a-InGaZnO (In:Ga:Zn = 1:2:1), O atom (bonded to 1 In, 1 Ga and 1 Zn; 2.67 Å from the defect) at an O vacancy holding one H (charge -1; as H on metal; the missing O was bonded to 1 In and 2 Ga; nearest metals Ga at 1.9 Å, In at 2.5 Å, Ga at 2.7 Å, In at 3.0 Å and In at 3.6 Å) by DFT-r2SCAN (remark: not checked against measurements; a learned potential made the glass; metals trap two of the electrons, and in HSE06 such forms are almost never as stable as charge +1; includes a lasting rearrangement of the glass; without the cell's charged background, about 0.2 eV higher per unit of positive charge; with the core hole its sign may differ) → initial-state O 1s core-level binding energy shift relative to the O average in the defect-free film -0.27 eV, initial-state O 1s core-level binding energy shift relative to the same atom in the defect-free structure 0.01 eV
amorphous InGaO_x (In/Ga = 1/1), O atom (bonded to 1 In and 2 Ga; 3.34 Å from the defect) at an O vacancy holding two H (charge +2; as one H on metal and a hydroxyl; the missing O was bonded to 2 In and 1 Ga; nearest metals Ga at 1.9 Å, In at 2.3 Å, In at 2.3 Å, Ga at 3.6 Å and In at 3.7 Å) by DFT-r2SCAN (remark: not checked against measurements; a learned potential made the glass; without the cell's charged background, about 0.2 eV higher per unit of positive charge; with the core hole its sign may differ) → initial-state O 1s core-level binding energy shift relative to the O average in the defect-free film 0.07 eV, initial-state O 1s core-level binding energy shift relative to the same atom in the defect-free structure 0.06 eV
InGaZnO<sub>4</sub> in the amorphous phase, O atom (bonded to 2 In, 1 Ga and 1 Zn; 2.76 Å from the defect) at an O vacancy holding two H (charge 0; as two H on metals; the missing O was bonded to 2 Ga and 1 Zn; nearest metals Ga at 1.9 Å, Zn at 2.1 Å, Ga at 2.5 Å, Ga at 3.1 Å and Zn at 3.4 Å) by DFT-r2SCAN (remark: not checked against measurements; a learned potential made the glass; with the core hole its sign may differ) → initial-state O 1s core-level binding energy shift relative to the O average in the defect-free film -0.08 eV, initial-state O 1s core-level binding energy shift relative to the same atom in the defect-free structure -0.09 eV
a-InGaZnO (In:Ga:Zn = 1:3:6), O atom (bonded to 1 Ga and 2 Zn; to 1 Ga and 3 Zn without the defect; 2.89 Å from the defect) at interstitial H (charge -1; as a hydroxyl; nearest metals Zn at 2.3 Å, Zn at 2.4 Å, Ga at 2.4 Å, Zn at 2.7 Å and Zn at 2.9 Å) by DFT-r2SCAN (remark: not checked against measurements; a learned potential made the glass; metals trap two of the electrons, and in HSE06 such forms are almost never as stable as charge +1; without the cell's charged background, about 0.2 eV higher per unit of positive charge; with the core hole its sign may differ) → initial-state O 1s core-level binding energy shift relative to the O average in the defect-free film 0.28 eV, initial-state O 1s core-level binding energy shift relative to the same atom in the defect-free structure -0.24 eV
a-InGaZnO (In:Ga:Zn = 3:1:1), O atom (bonded to 2 In and 2 Ga; to 2 In and 1 Ga without the defect; 3.57 Å from the defect) at interstitial H (charge -1; as H on metal; nearest metals Ga at 1.7 Å, In at 1.8 Å, Zn at 2.7 Å, In at 3.2 Å and In at 3.3 Å) by DFT-r2SCAN (remark: not checked against measurements; a learned potential made the glass; usually not the lowest form at this charge; without the cell's charged background, about 0.2 eV higher per unit of positive charge; with the core hole its sign may differ) → initial-state O 1s core-level binding energy shift relative to the O average in the defect-free film 0.51 eV, initial-state O 1s core-level binding energy shift relative to the same atom in the defect-free structure -0.12 eV
amorphous GaZnO_x (Ga/Zn = 5/1), O atom (bonded to 3 Ga; 3.16 Å from the defect) at an O vacancy (charge 0; the missing O was bonded to 2 Ga and 2 Zn; nearest metals Ga at 1.5 Å, Ga at 1.7 Å, Zn at 2.5 Å, Zn at 2.6 Å and Ga at 3.3 Å) by DFT-r2SCAN (remark: not checked against measurements; a learned potential made the glass; with the core hole its sign may differ) → initial-state O 1s core-level binding energy shift relative to the O average in the defect-free film 0.60 eV, initial-state O 1s core-level binding energy shift relative to the same atom in the defect-free structure -0.22 eV
amorphous InGaO_x (In/Ga = 2/1), O atom (bonded to 3 In and 1 Ga; 2.89 Å from the defect) at an O vacancy holding one H (charge +1; as H on metal; the missing O was bonded to 1 In and 2 Ga; nearest metals Ga at 2.1 Å, Ga at 2.5 Å, In at 3.1 Å, Ga at 3.2 Å and Ga at 3.6 Å) by DFT-r2SCAN (remark: not checked against measurements; a learned potential made the glass; without the cell's charged background, about 0.2 eV higher per unit of positive charge; with the core hole its sign may differ) → initial-state O 1s core-level binding energy shift relative to the O average in the defect-free film 0.27 eV, initial-state O 1s core-level binding energy shift relative to the same atom in the defect-free structure 0.01 eV
a-InGaZnO (In:Ga:Zn = 3:2:1), O atom (bonded to 1 In, 1 Ga and 1 Zn; 3.23 Å from the defect) at interstitial H (charge +1; as a hydroxyl; nearest metals Ga at 2.4 Å, Zn at 2.5 Å, Ga at 3.1 Å, In at 3.2 Å and Zn at 3.7 Å) by DFT-r2SCAN (remark: not checked against measurements; a learned potential made the glass; without the cell's charged background, about 0.2 eV higher per unit of positive charge; with the core hole its sign may differ) → initial-state O 1s core-level binding energy shift relative to the O average in the defect-free film -0.75 eV, initial-state O 1s core-level binding energy shift relative to the same atom in the defect-free structure 0.13 eV
Ga<sub>2</sub>O<sub>3</sub> in the amorphous phase, O atom (neighbours Ga at 1.88 Å (which has 4 O), Ga at 1.89 Å (4 O), Ga at 1.95 Å (5 O); 1.97 Å from the defect) at an O vacancy (charge +2; the missing O was bonded to 2 Ga; nearest metals Ga at 2.4 Å, Ga at 2.7 Å, Ga at 3.0 Å, Ga at 3.3 Å and Ga at 3.5 Å) by DFT-r2SCAN (remark: not checked against measurements; a learned potential made the glass; without the cell's charged background, about 0.2 eV higher per unit of positive charge; with the core hole its sign may differ) → initial-state O 1s core-level binding energy shift relative to the O average in the defect-free film 0.78 eV, initial-state O 1s core-level binding energy shift relative to the same atom in the defect-free structure 1.10 eV
amorphous In-Ga oxide (In:Ga = 3:1), O atom (bonded to 3 In and 1 Ga; 3.63 Å from the defect) at interstitial H (charge +1; as a hydroxyl; nearest metals In at 2.7 Å, In at 2.8 Å, In at 2.8 Å, In at 3.0 Å and In at 3.0 Å) by DFT-r2SCAN (remark: not checked against measurements; a learned potential made the glass; includes a lasting rearrangement of the glass; without the cell's charged background, about 0.2 eV higher per unit of positive charge; with the core hole its sign may differ) → initial-state O 1s core-level binding energy shift relative to the O average in the defect-free film 0.15 eV, initial-state O 1s core-level binding energy shift relative to the same atom in the defect-free structure 0.28 eV
a-InGaZnO (In:Ga:Zn = 4:2:3), O atom (bonded to 1 In and 2 Ga; 3.79 Å from the defect) at an O vacancy holding one H (charge +1; as H on metal; the missing O was bonded to 2 In and 1 Zn; nearest metals In at 2.0 Å, Zn at 2.1 Å, In at 2.1 Å, Ga at 3.5 Å and In at 3.5 Å) by DFT-r2SCAN (remark: not checked against measurements; a learned potential made the glass; without the cell's charged background, about 0.2 eV higher per unit of positive charge; with the core hole its sign may differ) → initial-state O 1s core-level binding energy shift relative to the O average in the defect-free film 0.84 eV, initial-state O 1s core-level binding energy shift relative to the same atom in the defect-free structure 0.04 eV
a-InGaZnO (In:Ga:Zn = 3:1:2), O atom (bonded to 1 In, 1 Ga and 1 Zn; to 1 In, 1 Ga and 2 Zn without the defect; 3.10 Å from the defect) at interstitial H (charge +1; as a hydroxyl; nearest metals In at 2.5 Å, Zn at 2.5 Å, Zn at 2.5 Å, Ga at 2.7 Å and Ga at 3.0 Å) by DFT-r2SCAN (remark: not checked against measurements; a learned potential made the glass; without the cell's charged background, about 0.2 eV higher per unit of positive charge; with the core hole its sign may differ) → initial-state O 1s core-level binding energy shift relative to the O average in the defect-free film 0.15 eV, initial-state O 1s core-level binding energy shift relative to the same atom in the defect-free structure -0.28 eV